Simulation summary

Q: What does DFT (LDA) give for ordered Sn<sub>0.5</sub>Ge<sub>0.5</sub>Te (No. 12) (C2/m site ordering)?
A: The calculated band gap is 0.00 eV.

Task: estimate the DFT-PBEsol result for K<sub>4</sub>ZnP<sub>2</sub> (No. 20).
Answer: calculated band gap 1.17 eV

Q: What does PBE0 give for ScAlN2 (R-3m)?
A: The calculated band gap is 2.32 eV.

Task: estimate the HSE06@PBE result for ordered Si<sub>0.5</sub>Ge<sub>2.5</sub>N<sub>4</sub> (No. 6) ((001)-plane biaxial strain: +0.75%).
Answer: calculated band gap 3.93 eV